Within HSE06-D3(BJ)//r2SCAN+rVV10, the reaction O-H* + InMe3 → O-InMe2* + CH4 (first ligand exchange) on Si(100)-(2×1), with one OH and one H on each dimer, and every OH on the same side of the row (1.18 nm² cell) (remark: its k-points omit Γ, so the gap may be too wide) is found to have a post-reaction slab LUMO (vs. vacuum, any volatile product removed) of -3.02 eV. Within HSE06-D3(BJ)//r2SCAN+rVV10, the etch step (*N)2(*NH)Si(SH) + HF(g) + H2O(g) → (*N)2(*NH)SiF + H2O(g) + H2S(g) (HF replacing SH, with H2O as the proton's relay) on (0001) surface of β-Si3N4 terminated by NH2 (6.0 nm⁻²) and NH (6.0 nm⁻²) (1.50 nm² surface cell) is found to have an E_LUMO of the reacted slab (E_vac = 0, any gas product removed) of -0.74 eV. The etch step (*O)SiF3 + Cl2(g) → *OCl + SiClF3(g) (Cl2 breaking the last Si-O back bond; once the site has reacted with 1 HF) on hydroxylated (0001) surface of α-quartz SiO2 with 9.7 geminal Si-OH groups per nm² (1.44 nm² surface cell) was studied in HSE06-D3(BJ)//r2SCAN+rVV10, where its E_LUMO of the reacted slab (E_vac = 0, any gas product removed) equals -2.96 eV. Within r2SCAN+rVV10, the etch step (*Ge)(*GeH)2GeF + HF(g) + HF(g) → (*Ge)(*GeH)GeF2 + *GeH2 + HF(g) (HF breaking the Ge-Ge chain bond, with a second HF as the proton's relay) on Ge(110), with one H on each top Ge atom (1.36 nm² cell) (remark: its k-points omit Γ, so the gap may be too wide) is found to have an E_LUMO of the reacted slab (E_vac = 0, any gas product removed) of -3.23 eV.